DFT results

When a rearranged model of OH-containing a-InGaZnO4 with HF adsorbed at an areal density of 5.2 nm⁻² (cell area 1.16 nm²) is calculated with r2SCAN+rVV10 (remark: a rebuilt layer, which a real surface needn't reach; one patch of a glass that a learned potential made), the mean Bader charge (added H bonded to 1 O) is 0.64 e and the mean H-O bond length (added H bonded to 1 O) is 1.003 Å. When a Pca2_1 HfO2 (110) slab in vacuum (8 cation layers) (polar axis ∥ c, double-sided HF adsorption at 1 per 36 Å² per face) is calculated with r2SCAN+rVV10 (remark: not checked against measurements), the mean bond length of F bound to 1 cation (at the surface) is 1.95 Å, the mean Bader charge of F bound to 1 cation (at the surface) is -0.73 e, the mean bond length of O bound to 3 cations (at the surface) is 2.09 Å, the mean Bader charge of O bound to 3 cations (at the surface) is -1.30 e, the mean bond length of OH bound to 2 cations (at the surface) is 2.18 Å and the mean Bader charge of OH bound to 2 cations (at the surface) is -0.68 e. We ran r2SCAN ΔSCF on r2SCAN+rVV10 geometries on a C atom (in C9H17N2O3Zr; bonded to 3 H and N; one of 3 alike) of the adsorbed product of the step O-Zr(C5H5)(NMe2)2* + O3 → O-Zr(C5H5)(NMe2)(NMeCH2-OOOH)* (earlier: ZrCp(NMe2)3 binds at O-H and loses NMe2 as HNMe2) on silanol-terminated SiO2 (α-cristobalite, (101) face) with 4.9 single ≡Si–OH sites per nm² (areal coverage of 0.61 per square nanometer) (remark: not checked against measurements; the product may have lower forms) and found that its core-level C 1s binding-energy shift (relative to C bonded to 3 H and N in gaseous ZrCp(NMe2)3) is 0.24 eV, its initial-state part of the C 1s shift (relative to C bonded to 3 H and N in gaseous ZrCp(NMe2)3) is 0.79 eV and its final-state (screening) part of the C 1s shift (relative to C bonded to 3 H and N in gaseous ZrCp(NMe2)3) is -0.55 eV.